{"formula": "gaseous IrO4", "case": "name: iridium tetroxide", "xc": "B2GP-PLYP-D3(BJ)//ωB97X-D3(BJ)", "remark": "not checked against measurements; this method's vertical and adiabatic electronic energies are in an impossible order, so at least one is poor", "adiabatic ionization energy [eV]": 9.37, "adiabatic electron affinity [eV]": 2.89, "anion vertical detachment energy [eV]": 2.73}
{"formula": "gaseous WCl4(OSiMe3)", "case": "name: tetrachloro(trimethylsiloxo)tungsten", "xc": "ωB97M-V//ωB97X-D3(BJ)", "remark": "not checked against measurements", "adiabatic ionization energy [eV]": 8.02}
{"formula": "gaseous CoH(iPr-amd)", "case": "name: (N,N'-diisopropylacetamidinato)hydridocobalt", "xc": "B2GP-PLYP-D3(BJ)//ωB97X-D3(BJ)", "remark": "not checked against measurements; a ground state's spin is unsure", "adiabatic ionization energy [eV]": 7.38}
{"formula": "gaseous Mo(CO)(PMe3)", "case": "name: carbonyl(trimethylphosphine)molybdenum", "xc": "CCSD(T)//ωB97X-D3(BJ)", "remark": "not checked against measurements; a large triples correction", "adiabatic ionization energy [eV]": 5.53}
{"formula": "gaseous YCl(NiPr2)", "case": "name: chloro(diisopropylamido)yttrium", "xc": "ωB97M-V//ωB97X-D3(BJ)", "remark": "not checked against measurements", "adiabatic ionization energy (the cation is rearranged) [eV]": 5.26}
{"formula": "gaseous V(NtBu)Br3", "case": "name: tribromo(tert-butylimido)vanadium", "xc": "ωB97M-V//ωB97X-D3(BJ)", "remark": "not checked against measurements", "adiabatic ionization energy [eV]": 9.51}